Computed values

TaNbO4 (P2_1/c), -1.5% (010) biaxial strain, out-of-plane dimension fixed by MACE-MPA-0 (machine-learned potential) -> energy relative to the unstrained cell 8.386 meV/atom, mean in-plane stress, positive in tension -7.429 GPa
Na2CoRuO4 (C2/m), +2.4% (100) biaxial strain by PET-OMat-S (machine-learned potential) -> energy relative to the unstrained cell 7.461 meV/atom, mean in-plane stress, positive in tension 4.424 GPa